Simulation summary

Q: What does DFT-r2SCAN give for Sr2Pt2Sn [Immm]?
A: The states at the Fermi level is 0.53 per eV per atom.

Q: What does DFT-r2SCAN give for Fe2NiRuP2 [#26]?
A: The states at the Fermi level is 0.40 per eV per atom.

Q: What does DFT-r2SCAN give for BaMg2Ag [#160]?
A: The states at the Fermi level is 0.58 per eV per atom.

Q: What does DFT-r2SCAN give for Cr2VS4 [Pbam]?
A: The states at the Fermi level is 0.38 per eV per atom.

Task: estimate the DFT-r2SCAN result for LaYAgAl [#216].
Answer: states at the Fermi level 0.82 per eV per atom

Task: estimate the DFT-r2SCAN result for D03 Fe3Ga [#225].
Answer: states at the Fermi level 1.19 per eV per atom

Task: estimate the DFT-r2SCAN result for HfZr6Al [P4/mmm].
Answer: states at the Fermi level 1.18 per eV per atom

Q: What does DFT-r2SCAN give for Hf2InN [#160]?
A: The states at the Fermi level is 0.34 per eV per atom.